Computed values

Calculations on Ru vacancy in RuAl in Pm-3m with RPBE + dilute-defect thermodynamics (remark: the same calculation in r2SCAN missed its lab check on diffusion in compounds; uses lower magnetic states in which it wasn't relaxed) yield an effective (Arrhenius) formation energy at 300 °C (stoichiometric crystal) of 1.40 eV, an effective (Arrhenius) formation energy at 300 °C (0.2 at.% excess Al) of 0.88 eV and an effective (Arrhenius) formation energy at 300 °C (0.2 at.% excess Ru) of 1.93 eV.
With r2SCAN + dilute-defect thermodynamics, we obtain for Si vacancy in ZrSi in Cmcm (remark: this method missed its lab check on diffusion in compounds) an effective (Arrhenius) formation energy at 300 °C (stoichiometric crystal) of 2.27 eV, an effective (Arrhenius) formation energy at 300 °C (0.2 at.% excess Si) of 3.92 eV and an effective (Arrhenius) formation energy at 300 °C (0.2 at.% excess Zr) of 0.00 eV.
Calculations on Siᵢ in Ru₂Si in Pnma (Si-Ru dumbbell on Ru's site, oriented about ⟨001⟩) with PBEsol + dilute-defect thermodynamics (remark: not checked against measurements) yield an effective (Arrhenius) formation energy at 300 °C (stoichiometric crystal) of 3.13 eV, an effective (Arrhenius) formation energy at 300 °C (0.2 at.% excess Ru) of 3.82 eV and an effective (Arrhenius) formation energy at 300 °C (0.2 at.% excess Si) of 2.44 eV.
With PBEsol + dilute-defect thermodynamics, we obtain for Al_Hf in HfAl in Cmcm (remark: not checked against measurements) an effective (Arrhenius) formation energy at 300 °C (stoichiometric crystal) of 1.17 eV, an effective (Arrhenius) formation energy at 300 °C (0.2 at.% excess Al) of 0.00 eV and an effective (Arrhenius) formation energy at 300 °C (0.2 at.% excess Hf) of 2.35 eV.
Calculations on Al vacancy in Al3Hf in I4/mmm (site of multiplicity 2 and symmetry 4/mmm, D022 structure) with RPBE + dilute-defect thermodynamics (remark: the same calculation in r2SCAN missed its lab check on diffusion in compounds) yield an effective (Arrhenius) formation energy at 300 °C (stoichiometric crystal) of 1.94 eV, an effective (Arrhenius) formation energy at 300 °C (0.2 at.% excess Al) of 2.42 eV and an effective (Arrhenius) formation energy at 300 °C (0.2 at.% excess Hf) of 1.69 eV.
With r2SCAN + dilute-defect thermodynamics, we obtain for Ti_Si antisite paired with an Si interstitial in titanium disilicide (TiSi₂) in Cmcm (lowest such form found) (remark: not checked against measurements) an effective (Arrhenius) formation energy at 300 °C (stoichiometric crystal) of 5.86 eV, an effective (Arrhenius) formation energy at 300 °C (0.2 at.% excess Si) of 6.76 eV and an effective (Arrhenius) formation energy at 300 °C (0.2 at.% excess Ti) of 4.19 eV.
Calculations on Alᵢ in Al₃Y in P6₃/mmc (in an open site, not as a dumbbell, lowest such form found) with r2SCAN + dilute-defect thermodynamics (remark: not checked against measurements) yield an effective (Arrhenius) formation energy at 300 °C (stoichiometric crystal) of 3.33 eV, an effective (Arrhenius) formation energy at 300 °C (0.2 at.% excess Al) of 2.92 eV and an effective (Arrhenius) formation energy at 300 °C (0.2 at.% excess Y) of 4.08 eV.
With PBEsol + dilute-defect thermodynamics, we obtain for interstitial Zr in ZrSi2 in Cmcm (in an open site, not as a dumbbell, lowest such form found) (remark: not checked against measurements) an effective (Arrhenius) formation energy at 300 °C (stoichiometric crystal) of 6.26 eV, an effective (Arrhenius) formation energy at 300 °C (0.2 at.% excess Si) of 7.46 eV and an effective (Arrhenius) formation energy at 300 °C (0.2 at.% excess Zr) of 3.74 eV.
With PBEsol + dilute-defect thermodynamics, we obtain for Siᵢ in calcium monosilicide (CaSi) in Cmcm (in an open site, not as a dumbbell, lowest such form found) (remark: not checked against measurements) an effective (Arrhenius) formation energy at 300 °C (stoichiometric crystal) of 2.44 eV, an effective (Arrhenius) formation energy at 300 °C (0.2 at.% excess Ca) of 4.01 eV and an effective (Arrhenius) formation energy at 300 °C (0.2 at.% excess Si) of 1.47 eV.
Calculations on Al on Zr's site in Al3Zr in I4/mmm (D023 structure) with r2SCAN + dilute-defect thermodynamics (remark: not checked against measurements) yield an effective (Arrhenius) formation energy at 300 °C (stoichiometric crystal) of 2.09 eV, an effective (Arrhenius) formation energy at 300 °C (0.2 at.% excess Al) of -0.01 eV and an effective (Arrhenius) formation energy at 300 °C (0.2 at.% excess Zr) of 3.74 eV.
With RPBE + dilute-defect thermodynamics, we obtain for Si_Nb in niobium disilicide (NbSi₂) in P6₂22 (remark: not checked against measurements) an effective (Arrhenius) formation energy at 300 °C (stoichiometric crystal) of 3.08 eV, an effective (Arrhenius) formation energy at 300 °C (0.2 at.% excess Nb) of 6.34 eV and an effective (Arrhenius) formation energy at 300 °C (0.2 at.% excess Si) of -0.01 eV.
Calculations on Si on Co's site in CoSi in P213 with RPBE + dilute-defect thermodynamics (remark: not checked against measurements) yield an effective (Arrhenius) formation energy at 300 °C (stoichiometric crystal) of 3.68 eV, an effective (Arrhenius) formation energy at 300 °C (0.2 at.% excess Co) of 4.82 eV and an effective (Arrhenius) formation energy at 300 °C (0.2 at.% excess Si) of 1.39 eV.
With RPBE + dilute-defect thermodynamics, we obtain for interstitial Si in ScSi in Cmcm (in an open site, not as a dumbbell, lowest such form found) (remark: not checked against measurements) an effective (Arrhenius) formation energy at 300 °C (stoichiometric crystal) of 3.04 eV, an effective (Arrhenius) formation energy at 300 °C (0.2 at.% excess Sc) of 4.98 eV and an effective (Arrhenius) formation energy at 300 °C (0.2 at.% excess Si) of 1.72 eV.
Calculations on Os_Al antisite paired with an Al interstitial in Os₂Al₃ in I4/mmm (lowest such form found) with RPBE + dilute-defect thermodynamics (remark: not checked against measurements; uses lower magnetic states in which it wasn't relaxed) yield an effective (Arrhenius) formation energy at 300 °C (stoichiometric crystal) of 6.01 eV, an effective (Arrhenius) formation energy at 300 °C (0.2 at.% excess Al) of 6.78 eV and an effective (Arrhenius) formation energy at 300 °C (0.2 at.% excess Os) of 5.24 eV.
With PBEsol + dilute-defect thermodynamics, we obtain for interstitial Si in Ta2Si in I4/mcm (in an open site, not as a dumbbell, lowest such form found) (remark: not checked against measurements) an effective (Arrhenius) formation energy at 300 °C (stoichiometric crystal) of 5.15 eV, an effective (Arrhenius) formation energy at 300 °C (0.2 at.% excess Si) of 3.48 eV and an effective (Arrhenius) formation energy at 300 °C (0.2 at.% excess Ta) of 7.35 eV.
Calculations on V_Lu in lutetium monosilicide (LuSi) in Cmcm with r2SCAN + dilute-defect thermodynamics (remark: this method missed its lab check on diffusion in compounds) yield an effective (Arrhenius) formation energy at 300 °C (stoichiometric crystal) of 2.11 eV, an effective (Arrhenius) formation energy at 300 °C (0.2 at.% excess Lu) of 4.22 eV and an effective (Arrhenius) formation energy at 300 °C (0.2 at.% excess Si) of 0.66 eV.
With r2SCAN + dilute-defect thermodynamics, we obtain for Alᵢ in Re₂Al in I4/mmm (in an open site, not as a dumbbell, lowest such form found) (remark: not checked against measurements) an effective (Arrhenius) formation energy at 300 °C (stoichiometric crystal) of 7.54 eV, an effective (Arrhenius) formation energy at 300 °C (0.2 at.% excess Al) of 6.62 eV and an effective (Arrhenius) formation energy at 300 °C (0.2 at.% excess Re) of 8.47 eV.
With RPBE + dilute-defect thermodynamics, we obtain for Rhᵢ in rhodium aluminide (RhAl) in Pm-3m (Rh-Rh dumbbell on Rh's site, oriented about ⟨101⟩) (remark: not checked against measurements) an effective (Arrhenius) formation energy at 300 °C (stoichiometric crystal) of 6.63 eV, an effective (Arrhenius) formation energy at 300 °C (0.2 at.% excess Al) of 7.39 eV and an effective (Arrhenius) formation energy at 300 °C (0.2 at.% excess Rh) of 5.87 eV.
With RPBE + dilute-defect thermodynamics, we obtain for V_Al in CuAl in C2/m (site of multiplicity 4 and symmetry m, lowest such form found, cell with β = 125°) (remark: the same calculation in r2SCAN missed its lab check on diffusion in compounds) an effective (Arrhenius) formation energy at 300 °C (stoichiometric crystal) of 1.19 eV, an effective (Arrhenius) formation energy at 300 °C (0.2 at.% excess Al) of 1.44 eV and an effective (Arrhenius) formation energy at 300 °C (0.2 at.% excess Cu) of 1.01 eV.
With r2SCAN + dilute-defect thermodynamics, we obtain for Ca_Al in Al₄Ca in I4/mmm (site of multiplicity 4 and symmetry -4m2) (remark: not checked against measurements) an effective (Arrhenius) formation energy at 300 °C (stoichiometric crystal) of 2.81 eV, an effective (Arrhenius) formation energy at 300 °C (0.2 at.% excess Al) of 3.77 eV and an effective (Arrhenius) formation energy at 300 °C (0.2 at.% excess Ca) of -0.03 eV.
With PBEsol + dilute-defect thermodynamics, we obtain for Alᵢ in Al₂La in Fd-3m (in an open site, not as a dumbbell, lowest such form found) (remark: not checked against measurements) an effective (Arrhenius) formation energy at 300 °C (stoichiometric crystal) of 3.28 eV, an effective (Arrhenius) formation energy at 300 °C (0.2 at.% excess Al) of 2.78 eV and an effective (Arrhenius) formation energy at 300 °C (0.2 at.% excess La) of 3.93 eV.
With RPBE + dilute-defect thermodynamics, we obtain for Yᵢ in Al₂Y in Fd-3m (in an open site, not as a dumbbell, lowest such form found) (remark: not checked against measurements) an effective (Arrhenius) formation energy at 300 °C (stoichiometric crystal) of 6.01 eV, an effective (Arrhenius) formation energy at 300 °C (0.2 at.% excess Al) of 7.08 eV and an effective (Arrhenius) formation energy at 300 °C (0.2 at.% excess Y) of 4.85 eV.
With PBEsol + dilute-defect thermodynamics, we obtain for Hf vacancy in HfSi in Pnma (remark: the same calculation in r2SCAN missed its lab check on diffusion in compounds) an effective (Arrhenius) formation energy at 300 °C (stoichiometric crystal) of 2.34 eV, an effective (Arrhenius) formation energy at 300 °C (0.2 at.% excess Hf) of 4.69 eV and an effective (Arrhenius) formation energy at 300 °C (0.2 at.% excess Si) of 0.84 eV.
With r2SCAN + dilute-defect thermodynamics, we obtain for Os on Al's site in OsAl in Pm-3m (remark: not checked against measurements; uses lower magnetic states in which it wasn't relaxed) an effective (Arrhenius) formation energy at 300 °C (stoichiometric crystal) of 1.00 eV, an effective (Arrhenius) formation energy at 300 °C (0.2 at.% excess Al) of 2.01 eV and an effective (Arrhenius) formation energy at 300 °C (0.2 at.% excess Os) of 0.00 eV.